Compound, System, Functional, Remark, Result
"hydroxylated (111) surface of bixbyite-type In2O3, bearing 3.4 bridging OH groups per square nanometre", "reaction O-SnMe3* + H2O → O-SnMe2(OH)* + CH4 (co-reactant's ligand exchange; following O-H* + SnMe4 → O-SnMe3* + CH4; the grafted Sn is bonded to one O of the surface), lateral cell area of 1.78 nm²", transition-state theory on r²SCAN+rVV10, this method missed its lab check on barriers; a higher saddle may lie on the way; the barrier may be largely the molecule's release from another site, "log10 of the rate of crossing the barrier in s⁻¹ (from the gas at 1 Torr, per free site, 200 °C) -4.3; log10 of the rate of crossing the barrier in s⁻¹ (from the gas at 1 Torr, per free site, 300 °C) -3.4; log10 of the rate of crossing the barrier in s⁻¹ (from the gas at 1 Torr, per free site, 400 °C) -2.8; log10 of the rate constant of crossing the barrier in s⁻¹ (from the adsorbed state, 100 °C) -8.4; log10 of the rate constant of crossing the barrier in s⁻¹ (from the adsorbed state, 200 °C) -4.1; log10 of the rate constant of crossing the barrier in s⁻¹ (from the adsorbed state, 300 °C) -1.3"
Ge(111) surface with each topmost Ge atom bonded to one H atom, "etch step (*Ge)GeF3 + HCl(g) → *GeH + GeClF3(g) (HCl breaking the last Ge-Ge back bond; once the site has reacted with 2 HF), 1.25 nm² slab model", transition-state theory on rev-vdW-DF2//r²SCAN+rVV10, r2SCAN+rVV10 missed its lab check on barriers, "log10 of the rate of crossing the barrier in s⁻¹ (from the gas at 1 Torr, per free site, 25 °C) -14.6; log10 of the rate of crossing the barrier in s⁻¹ (from the gas at 1 Torr, per free site, 250 °C) -6.9; log10 of the rate of crossing the barrier in s⁻¹ (from the gas at 1 Torr, per free site, 600 °C) -2.7; log10 of the rate constant of crossing the barrier in s⁻¹ (from the adsorbed state, 25 °C) -9.8; log10 of the rate constant of crossing the barrier in s⁻¹ (from the adsorbed state, 250 °C) -0.3; log10 of the rate constant of crossing the barrier in s⁻¹ (from the adsorbed state, 600 °C) 4.8"
α-cristobalite SiO2(101) with 4.9 single silanols per nm², "reaction O-SiMe2Cl* + H2O → O-SiMe2(OH)* + HCl (co-reactant's ligand exchange; following O-H* + SiMe2Cl2 → O-SiMe2Cl* + HCl; the grafted Si is bonded to one O of the surface), 1.63 nm² cell", transition-state theory on HSE06-D3(BJ)//r²SCAN+rVV10 with a CCSD(T) cluster correction, r2SCAN+rVV10 missed its lab check on barriers; a higher saddle may lie on the way, "log10 of the rate of crossing the barrier in s⁻¹ (from the gas at 1 Torr, per free site, 100 °C) -6.4; log10 of the rate of crossing the barrier in s⁻¹ (from the gas at 1 Torr, per free site, 200 °C) -4.9; log10 of the rate of crossing the barrier in s⁻¹ (from the gas at 1 Torr, per free site, 300 °C) -3.9; log10 of the rate of crossing the barrier in s⁻¹ (from the gas at 1 Torr, per free site, 400 °C) -3.3; log10 of the rate constant of crossing the barrier in s⁻¹ (from the adsorbed state, 100 °C) -4.5; log10 of the rate constant of crossing the barrier in s⁻¹ (from the adsorbed state, 200 °C) -1.3"
amorphous Si3N4 surface bearing 4.3 fluorine atoms and 4.3 NH groups per square nanometer, "etch step (*N)2(*NH)SiF + COF2(g) → (*N)2SiF2 + *NH(COF) (COF2 breaking the Si-N back bond (to *NH)), Si site, starting coordination 1 F (1.59 Å) + 3 N (1.69, 1.80, 1.84 Å), rupture of the 1.69 Å bond, lateral cell area 1.16 nm²", transition-state theory on HSE06-D3(BJ)//r²SCAN+rVV10, "r2SCAN+rVV10 missed its lab check on barriers; its edge-sharing tetrahedra may be unusually reactive; one patch of a glass that a learned potential made; one site of one small amorphous model; the path runs on past a lower adduct; the surface is metastable, as it has a lower form", "log10 of the rate of crossing the barrier in s⁻¹ (from the gas at 1 Torr, per free site, 25 °C) -28.4; log10 of the rate of crossing the barrier in s⁻¹ (from the gas at 1 Torr, per free site, 250 °C) -16.1; log10 of the rate of crossing the barrier in s⁻¹ (from the gas at 1 Torr, per free site, 600 °C) -9.3; log10 of the rate constant of crossing the barrier in s⁻¹ (from the adsorbed state, 25 °C) -23.1; log10 of the rate constant of crossing the barrier in s⁻¹ (from the adsorbed state, 250 °C) -8.6; log10 of the rate constant of crossing the barrier in s⁻¹ (from the adsorbed state, 600 °C) -1.0"
clean Si(111) (2×2) surface with adatoms and rest atoms, "etch step NF3(g) → F (on 1 Si) + NF2 (on 1 Si) (NF3 breaking its N-F bond), A = 1.54 nm² per surface cell", transition-state theory on r²SCAN+rVV10, not checked against measurements, "log10 of the rate of crossing the barrier in s⁻¹ (from the gas at 1 Torr, per free site, 25 °C) 0.1; log10 of the rate of crossing the barrier in s⁻¹ (from the gas at 1 Torr, per free site, 250 °C) 1.2; log10 of the rate of crossing the barrier in s⁻¹ (from the gas at 1 Torr, per free site, 600 °C) 1.9; log10 of the rate constant of crossing the barrier in s⁻¹ (from the adsorbed state, 25 °C) 7.0; log10 of the rate constant of crossing the barrier in s⁻¹ (from the adsorbed state, 250 °C) 9.2"
"a-Si2N2O slab carrying 1.7 NH2, 3.4 OH and 3.4 NH per nm² of surface", "etch step (*N)(*O)2Si(NH2) + HF(g) → (*O)2SiF(NH2) + *NH (HF breaking the Si-N back bond), Si site with initial bond lengths Si-O 1.63, 1.64 Å and Si-N 1.71, 1.72 Å, breaking the 1.72 Å bond, 1.18 nm² cell", transition-state theory on RPBE//r²SCAN+rVV10, "r2SCAN+rVV10 missed its lab check on barriers; a lower path may exist; its edge-sharing tetrahedra may be unusually reactive; one patch of a glass that a learned potential made; one site of one small amorphous model; the surface is metastable, as it has a lower form", "log10 of the rate of crossing the barrier in s⁻¹ (from the gas at 1 Torr, per free site, 250 °C) -5.4; log10 of the rate of crossing the barrier in s⁻¹ (from the gas at 1 Torr, per free site, 600 °C) -2.3; log10 of the rate constant of crossing the barrier in s⁻¹ (from the adsorbed state, 25 °C) -10.1; log10 of the rate constant of crossing the barrier in s⁻¹ (from the adsorbed state, 250 °C) -0.2; log10 of the rate constant of crossing the barrier in s⁻¹ (from the adsorbed state, 600 °C) 5.2"
clean Al(111), "reaction H2O → OH* + H* (dissociative adsorption), lateral cell area of 1.10 nm²", transition-state theory on RPBE//r²SCAN+rVV10, r2SCAN+rVV10 missed its lab check on barriers, "log10 of the rate of crossing the barrier in s⁻¹ (from the gas at 1 Torr, per free site, 100 °C) -5.0; log10 of the rate of crossing the barrier in s⁻¹ (from the gas at 1 Torr, per free site, 200 °C) -3.4; log10 of the rate of crossing the barrier in s⁻¹ (from the gas at 1 Torr, per free site, 300 °C) -2.4; log10 of the rate of crossing the barrier in s⁻¹ (from the gas at 1 Torr, per free site, 400 °C) -1.6"
bare GaP(110), "reaction SbH3(g) → SbH2* + H* (dissociative adsorption; SbH2 goes to the Ga atom and H to the P atom) at two bonded surface atoms (bare Ga and bare P), lateral cell size 1.25 nm²", transition-state theory on HSE06-D3(BJ)//r²SCAN+rVV10, r2SCAN+rVV10 missed its lab check on barriers, "log10 of the rate of crossing the barrier in s⁻¹ (from the gas at 1 Torr, per free site, 400 °C) 1.4; log10 of the rate of crossing the barrier in s⁻¹ (from the gas at 1 Torr, per free site, 550 °C) 1.7; log10 of the rate of crossing the barrier in s⁻¹ (from the gas at 1 Torr, per free site, 700 °C) 1.9; log10 of the rate constant of crossing the barrier in s⁻¹ (from the adsorbed state, 400 °C) 5.4; log10 of the rate constant of crossing the barrier in s⁻¹ (from the adsorbed state, 550 °C) 6.8; log10 of the rate constant of crossing the barrier in s⁻¹ (from the adsorbed state, 700 °C) 7.8"
Cl-covered Ge(001)-2×1, "reaction GeH4(g) + Cl* → GeH3* + HCl(g) (exchange with a surface group; the two bonds swap partners) at a surface Sn atom next to Ge, 2.56 nm² cell", transition-state theory on ωB97M-V//r²SCAN+rVV10, not checked against measurements, "log10 of the rate of crossing the barrier in s⁻¹ (from the gas at 1 Torr, per free site, 300 °C) -9.8; log10 of the rate of crossing the barrier in s⁻¹ (from the gas at 1 Torr, per free site, 400 °C) -7.9; log10 of the rate of crossing the barrier in s⁻¹ (from the gas at 1 Torr, per free site, 500 °C) -6.4; log10 of the rate constant of crossing the barrier in s⁻¹ (from the adsorbed state, 300 °C) -1.8; log10 of the rate constant of crossing the barrier in s⁻¹ (from the adsorbed state, 400 °C) 0.3"
hydroxylated α-Al2O3(0001) with 15.3 bridging OH/nm², "reaction W(CO)6 → W(CO)5* + CO (neutral ligand's displacement), lateral cell area of 1.37 nm²", transition-state theory on ωB97M-V//r²SCAN+rVV10, not checked against measurements; a lower path may exist, "log10 of the rate of crossing the barrier in s⁻¹ (from the gas at 1 Torr, per free site, 100 °C) -14.1; log10 of the rate of crossing the barrier in s⁻¹ (from the gas at 1 Torr, per free site, 200 °C) -10.9; log10 of the rate of crossing the barrier in s⁻¹ (from the gas at 1 Torr, per free site, 300 °C) -8.7; log10 of the rate of crossing the barrier in s⁻¹ (from the gas at 1 Torr, per free site, 400 °C) -7.2; log10 of the rate constant of crossing the barrier in s⁻¹ (from the adsorbed state, 100 °C) -7.6; log10 of the rate constant of crossing the barrier in s⁻¹ (from the adsorbed state, 200 °C) -3.2"
"4H-SiC(0001), with one H on each top Si atom", "reaction Si-H* + ZnEt2 → Si-ZnEt* + C2H6 (ligand exchange on a hydrogen-ended surface), 0.98 nm² cell", transition-state theory on HSE06-D3(BJ)//r²SCAN+rVV10 with a ωB97M-V cluster correction, not checked against measurements; on the hexagonally stacked one of this polytype's two terraces, "log10 of the rate of crossing the barrier in s⁻¹ (from the gas at 1 Torr, per free site, 100 °C) -19.0; log10 of the rate of crossing the barrier in s⁻¹ (from the gas at 1 Torr, per free site, 200 °C) -14.7; log10 of the rate of crossing the barrier in s⁻¹ (from the gas at 1 Torr, per free site, 300 °C) -11.8; log10 of the rate of crossing the barrier in s⁻¹ (from the gas at 1 Torr, per free site, 400 °C) -9.8; log10 of the rate constant of crossing the barrier in s⁻¹ (from the adsorbed state, 100 °C) -13.7; log10 of the rate constant of crossing the barrier in s⁻¹ (from the adsorbed state, 200 °C) -8.1"
H-saturated diamond(110), "reaction CH3(g) + H* → CH4(g) (abstraction by a radical) at a surface C atom, lateral cell area of 1.07 nm²", transition-state theory on HSE06-D3(BJ)//r²SCAN+rVV10, r2SCAN+rVV10 missed its lab check on barriers, "log10 of the rate of crossing the barrier in s⁻¹ (from the gas at 1 Torr, per free site, 700 °C) 2.5; log10 of the rate of crossing the barrier in s⁻¹ (from the gas at 1 Torr, per free site, 900 °C) 2.8; log10 of the rate of crossing the barrier in s⁻¹ (from the gas at 1 Torr, per free site, 1100 °C) 3.1"
"InN(0001)-(2×2)-In_ad, clean surface", "reaction CH4(g) → CH3* + H* (dissociative adsorption; CH3 goes to the In rest atom and H to the In adatom) at an adatom and the nearest rest atom (bare In and bare In), lateral cell area of 1.30 nm²", transition-state theory on RPBE//r²SCAN+rVV10, r2SCAN+rVV10 missed its lab check on barriers; its electronic state is in doubt; the path was followed in a higher electronic state, "log10 of the rate of crossing the barrier in s⁻¹ (from the gas at 1 Torr, per free site, 400 °C) -11.4; log10 of the rate of crossing the barrier in s⁻¹ (from the gas at 1 Torr, per free site, 550 °C) -8.7; log10 of the rate of crossing the barrier in s⁻¹ (from the gas at 1 Torr, per free site, 700 °C) -6.7"
H-covered InP(001)-2×2, "reaction Zn(CH3)2(g) + H* → ZnCH3* + CH4(g) (exchange with a surface group; the molecule's C atom bonds to the surface group's H atom, and the rest of the molecule stays on the surface) at a surface P atom, one hydrogen atom per dimer, 1.39 nm² surface cell", transition-state theory on HSE06-D3(BJ)//r²SCAN+rVV10, not checked against measurements, "log10 of the rate of crossing the barrier in s⁻¹ (from the gas at 1 Torr, per free site, 400 °C) -0.5; log10 of the rate of crossing the barrier in s⁻¹ (from the gas at 1 Torr, per free site, 550 °C) 0.0; log10 of the rate of crossing the barrier in s⁻¹ (from the gas at 1 Torr, per free site, 700 °C) 0.4; log10 of the rate constant of crossing the barrier in s⁻¹ (from the adsorbed state, 400 °C) 5.4; log10 of the rate constant of crossing the barrier in s⁻¹ (from the adsorbed state, 550 °C) 6.7; log10 of the rate constant of crossing the barrier in s⁻¹ (from the adsorbed state, 700 °C) 7.6"
(11-20)-oriented α-AlF3, "ligand transfer F* + HI → I* + HF, which hands I to a top Al atom (originally bonded to 5 F), A = 1.39 nm² per surface cell", transition-state theory on r²SCAN+rVV10, this method missed its lab check on barriers; the products lie above the transition state, "log10 of the rate of crossing the barrier in s⁻¹ (from the gas at 1 Torr, per free site, 150 °C) 4.1; log10 of the rate of crossing the barrier in s⁻¹ (from the gas at 1 Torr, per free site, 250 °C) 3.7; log10 of the rate of crossing the barrier in s⁻¹ (from the gas at 1 Torr, per free site, 350 °C) 3.5; log10 of the rate constant of crossing the barrier in s⁻¹ (from the adsorbed state, 150 °C) 7.5; log10 of the rate constant of crossing the barrier in s⁻¹ (from the adsorbed state, 250 °C) 8.4; log10 of the rate constant of crossing the barrier in s⁻¹ (from the adsorbed state, 350 °C) 9.0"
CuCl(110), "ligand transfer Cl* + HBr → Br* + HCl, which hands Br to a top Cu atom (originally bonded to 3 Cl), 1.60 nm² cell", transition-state theory on ωB97M-V//r²SCAN+rVV10, "r2SCAN+rVV10 missed its lab check on barriers; a lower path may exist; the whole slab distorted, so it may not be the real surface", "log10 of the rate of crossing the barrier in s⁻¹ (from the gas at 1 Torr, per free site, 150 °C) -0.6; log10 of the rate of crossing the barrier in s⁻¹ (from the gas at 1 Torr, per free site, 250 °C) -0.1; log10 of the rate of crossing the barrier in s⁻¹ (from the gas at 1 Torr, per free site, 350 °C) 0.3; log10 of the rate constant of crossing the barrier in s⁻¹ (from the adsorbed state, 150 °C) 6.4; log10 of the rate constant of crossing the barrier in s⁻¹ (from the adsorbed state, 250 °C) 7.4; log10 of the rate constant of crossing the barrier in s⁻¹ (from the adsorbed state, 350 °C) 8.1"
clean Ni(111), "etch step HF(g) → F (on 3 Ni) + H (on 3 Ni) (HF breaking its H-F bond), A = 0.83 nm² per surface cell", transition-state theory on RPBE//r²SCAN+rVV10, not checked against measurements, "log10 of the rate of crossing the barrier in s⁻¹ (from the gas at 1 Torr, per free site, 25 °C) -7.4; log10 of the rate of crossing the barrier in s⁻¹ (from the gas at 1 Torr, per free site, 250 °C) -2.8; log10 of the rate of crossing the barrier in s⁻¹ (from the gas at 1 Torr, per free site, 600 °C) -0.2"
clean InSb (110), "reaction Al(CH3)3(g) → Al(CH3)2* + CH3* (dissociative adsorption; Al(CH3)2 goes to the Sb atom and CH3 to the In atom) at two bonded surface atoms (bare In and bare Sb), lateral cell area of 1.80 nm²", transition-state theory on r²SCAN+rVV10, this method missed its lab check on barriers, "log10 of the rate of crossing the barrier in s⁻¹ (from the gas at 1 Torr, per free site, 300 °C) 2.6; log10 of the rate of crossing the barrier in s⁻¹ (from the gas at 1 Torr, per free site, 400 °C) 2.2; log10 of the rate of crossing the barrier in s⁻¹ (from the gas at 1 Torr, per free site, 500 °C) 2.0; log10 of the rate constant of crossing the barrier in s⁻¹ (from the adsorbed state, 300 °C) 8.9; log10 of the rate constant of crossing the barrier in s⁻¹ (from the adsorbed state, 400 °C) 9.5; log10 of the rate constant of crossing the barrier in s⁻¹ (from the adsorbed state, 500 °C) 9.9"
"hydroxylated anatase TiO2(001), with 4.7 terminal OH per nm²", "reaction O-H* + Si2Cl6 → O-Si(SiCl3)Cl2* + HCl (first ligand exchange; SiCl3 = trichlorosilyl), 1.28 nm² cell", transition-state theory on rev-vdW-DF2//r²SCAN+rVV10, r2SCAN+rVV10 missed its lab check on barriers; other bonds change too; the saddle may be that of another motion, "log10 of the rate of crossing the barrier in s⁻¹ (from the gas at 1 Torr, per free site, 100 °C) -1.2; log10 of the rate of crossing the barrier in s⁻¹ (from the gas at 1 Torr, per free site, 200 °C) -1.0; log10 of the rate of crossing the barrier in s⁻¹ (from the gas at 1 Torr, per free site, 300 °C) -0.9; log10 of the rate of crossing the barrier in s⁻¹ (from the gas at 1 Torr, per free site, 400 °C) -0.7; log10 of the rate constant of crossing the barrier in s⁻¹ (from an intermediate, 100 °C) 6.7; log10 of the rate constant of crossing the barrier in s⁻¹ (from an intermediate, 200 °C) 8.0"
clean GaAs (110), "reaction CCl4(g) → CCl3* + Cl* (dissociative adsorption; CCl3 goes to the As atom and Cl to the Ga atom) at two bonded surface atoms (bare Ga and bare As), lateral cell area of 1.35 nm²", transition-state theory on r²SCAN+rVV10, this method missed its lab check on barriers, "log10 of the rate of crossing the barrier in s⁻¹ (from the gas at 1 Torr, per free site, 400 °C) 2.3; log10 of the rate of crossing the barrier in s⁻¹ (from the gas at 1 Torr, per free site, 550 °C) 2.4; log10 of the rate of crossing the barrier in s⁻¹ (from the gas at 1 Torr, per free site, 700 °C) 2.5; log10 of the rate constant of crossing the barrier in s⁻¹ (from the adsorbed state, 400 °C) 9.8; log10 of the rate constant of crossing the barrier in s⁻¹ (from the adsorbed state, 550 °C) 10.4; log10 of the rate constant of crossing the barrier in s⁻¹ (from the adsorbed state, 700 °C) 10.8"
"otherwise H-covered Si0.25Ge0.75(001)-2×1, strained to the lattice of Si (−3.0%)", "reaction Ge2H6(g) → GeH3* + GeH3* (dissociative adsorption) at the two atoms of one dimer (bare Si and bare Si), 2.36 nm² cell", transition-state theory on RPBE//r²SCAN+rVV10, r2SCAN+rVV10 missed its lab check on barriers; a lower path may exist; one random arrangement of the alloy, "log10 of the rate of crossing the barrier in s⁻¹ (from the gas at 1 Torr, per free site, 300 °C) -8.3; log10 of the rate of crossing the barrier in s⁻¹ (from the gas at 1 Torr, per free site, 400 °C) -6.9; log10 of the rate of crossing the barrier in s⁻¹ (from the gas at 1 Torr, per free site, 500 °C) -5.8"
"hydroxylated rutile SnO2(110), with 4.7 terminal OH and 4.7 bridging OH per nm²", "reaction O-Sn(iPr)(NMe2)2* + H2O → O-Sn(iPr)(NMe2)(OH)* + HNMe2 (co-reactant's ligand exchange; following O-H* + Sn(iPr)(NMe2)3 → O-Sn(iPr)(NMe2)2* + HNMe2; the grafted Sn is bonded to one O of the surface), 1.29 nm² cell", transition-state theory on rev-vdW-DF2//r²SCAN+rVV10, r2SCAN+rVV10 missed its lab check on barriers; a lower path may exist; sensitive to the slab's thickness, "log10 of the rate of crossing the barrier in s⁻¹ (from the gas at 1 Torr, per free site, 200 °C) 4.8; log10 of the rate of crossing the barrier in s⁻¹ (from the gas at 1 Torr, per free site, 300 °C) 4.3; log10 of the rate of crossing the barrier in s⁻¹ (from the gas at 1 Torr, per free site, 400 °C) 4.0; log10 of the rate constant of crossing the barrier in s⁻¹ (from the adsorbed state, 100 °C) 8.1; log10 of the rate constant of crossing the barrier in s⁻¹ (from the adsorbed state, 200 °C) 8.9; log10 of the rate constant of crossing the barrier in s⁻¹ (from the adsorbed state, 300 °C) 9.5"
"monolayer MoS2, with one top S in 16 missing", "reaction TiCl4 → TiCl3* + Cl* (dissociative adsorption), lateral cell area of 1.40 nm²", transition-state theory on HSE06-D3(BJ)//r²SCAN+rVV10, r2SCAN+rVV10 missed its lab check on barriers; a spin crossing wasn't calculated; the saddle may be that of another motion, "log10 of the rate of crossing the barrier in s⁻¹ (from the gas at 1 Torr, per free site, 100 °C) 3.1; log10 of the rate of crossing the barrier in s⁻¹ (from the gas at 1 Torr, per free site, 200 °C) 2.6; log10 of the rate of crossing the barrier in s⁻¹ (from the gas at 1 Torr, per free site, 300 °C) 2.3; log10 of the rate of crossing the barrier in s⁻¹ (from the gas at 1 Torr, per free site, 400 °C) 2.1; log10 of the rate constant of crossing the barrier in s⁻¹ (from the adsorbed state, 100 °C) 4.2; log10 of the rate constant of crossing the barrier in s⁻¹ (from the adsorbed state, 200 °C) 5.7"
"Si0.5Ge0.5(100), with OH on each dimer's Si and H on its Ge, on alternate sides of the row", "reaction O-H* + Si2Cl6 → O-Si(SiCl3)Cl2* + HCl (first ligand exchange; SiCl3 = trichlorosilyl), 1.22 nm² cell", transition-state theory on r²SCAN+rVV10, this method missed its lab check on barriers; one random arrangement of the alloy, "log10 of the rate of crossing the barrier in s⁻¹ (from the gas at 1 Torr, per free site, 100 °C) -1.5; log10 of the rate of crossing the barrier in s⁻¹ (from the gas at 1 Torr, per free site, 200 °C) -1.4; log10 of the rate of crossing the barrier in s⁻¹ (from the gas at 1 Torr, per free site, 300 °C) -1.3; log10 of the rate of crossing the barrier in s⁻¹ (from the gas at 1 Torr, per free site, 400 °C) -1.2; log10 of the rate constant of crossing the barrier in s⁻¹ (from the adsorbed state, 100 °C) 4.5; log10 of the rate constant of crossing the barrier in s⁻¹ (from the adsorbed state, 200 °C) 6.0"
clean (010)-oriented α-MoO3 slab, "ligand transfer O* + SOBr2 → O-SOBr* + Br*, which hands Br to a top Mo atom (originally bonded to 6 O), A = 1.29 nm² per surface cell", transition-state theory on RPBE//r²SCAN+rVV10, not checked against measurements; a higher saddle may lie on the way; a lower path may exist; the slab may be too thin, "log10 of the rate of crossing the barrier in s⁻¹ (from the gas at 1 Torr, per free site, 150 °C) -30.9; log10 of the rate of crossing the barrier in s⁻¹ (from the gas at 1 Torr, per free site, 250 °C) -25.0; log10 of the rate of crossing the barrier in s⁻¹ (from the gas at 1 Torr, per free site, 350 °C) -21.0"
bare monoclinic HfO2(-111), "reaction SiH4 → SiH3* + H* (dissociative adsorption), 1.31 nm² cell", transition-state theory on rev-vdW-DF2//r²SCAN+rVV10, r2SCAN+rVV10 missed its lab check on barriers; a higher saddle may lie on the way, "log10 of the rate of crossing the barrier in s⁻¹ (from the gas at 1 Torr, per free site, 300 °C) 4.6; log10 of the rate of crossing the barrier in s⁻¹ (from the gas at 1 Torr, per free site, 400 °C) 4.2; log10 of the rate constant of crossing the barrier in s⁻¹ (from the adsorbed state, 100 °C) 11.3; log10 of the rate constant of crossing the barrier in s⁻¹ (from the adsorbed state, 200 °C) 11.7; log10 of the rate constant of crossing the barrier in s⁻¹ (from the adsorbed state, 300 °C) 12.0"
bare GaSb(110), "etch step *GaF + HF(g) → *GaF-F + H (on 1 Sb), where F is shared with Ga (HF splitting its H-F bond; once the site has reacted with 1 HF), 1.58 nm² cell", transition-state theory on r²SCAN+rVV10, not checked against measurements, "log10 of the rate of crossing the barrier in s⁻¹ (from the gas at 1 Torr, per free site, 250 °C) 4.4; log10 of the rate of crossing the barrier in s⁻¹ (from the gas at 1 Torr, per free site, 600 °C) 3.7; log10 of the rate constant of crossing the barrier in s⁻¹ (from the adsorbed state, 25 °C) 2.5; log10 of the rate constant of crossing the barrier in s⁻¹ (from the adsorbed state, 250 °C) 6.9; log10 of the rate constant of crossing the barrier in s⁻¹ (from the adsorbed state, 600 °C) 9.4"
LiF(100), "ligand transfer F* + SiH2Cl2 → Cl* + SiH2FCl, which hands Cl to a top Li atom (originally bonded to 5 F), 1.18 nm² cell", transition-state theory on HSE06-D3(BJ)//r²SCAN+rVV10, r2SCAN+rVV10 missed its lab check on barriers; a higher saddle may lie on the way; a lower path may exist; the saddle may be that of another motion, "log10 of the rate of crossing the barrier in s⁻¹ (from the gas at 1 Torr, per free site, 150 °C) -5.4; log10 of the rate of crossing the barrier in s⁻¹ (from the gas at 1 Torr, per free site, 250 °C) -4.1; log10 of the rate of crossing the barrier in s⁻¹ (from the gas at 1 Torr, per free site, 350 °C) -3.2; log10 of the rate constant of crossing the barrier in s⁻¹ (from the adsorbed state, 150 °C) 0.2; log10 of the rate constant of crossing the barrier in s⁻¹ (from the adsorbed state, 250 °C) 2.5; log10 of the rate constant of crossing the barrier in s⁻¹ (from the adsorbed state, 350 °C) 4.0"
"fluorinated wurtzite ZnO(10-10), with 11.9 F per nm²", "ligand transfer F* + CF3COOH → CF3COO* + HF, which hands CF3COO to a top Zn atom (originally bonded to 4 F and 1 O), 1.34 nm² cell", transition-state theory on rev-vdW-DF2//r²SCAN+rVV10, "r2SCAN+rVV10 missed its lab check on barriers; a lower path may exist; the barrier may be largely the molecule's release from another site; the products lie above the transition state; the saddle may be that of another motion; the surface is metastable, as it has a lower form", "log10 of the rate of crossing the barrier in s⁻¹ (from the gas at 1 Torr, per free site, 150 °C) 1.7; log10 of the rate of crossing the barrier in s⁻¹ (from the gas at 1 Torr, per free site, 250 °C) 1.3; log10 of the rate of crossing the barrier in s⁻¹ (from the gas at 1 Torr, per free site, 350 °C) 1.1; log10 of the rate constant of crossing the barrier in s⁻¹ (from the adsorbed state, 150 °C) 6.0; log10 of the rate constant of crossing the barrier in s⁻¹ (from the adsorbed state, 250 °C) 7.2; log10 of the rate constant of crossing the barrier in s⁻¹ (from the adsorbed state, 350 °C) 8.1"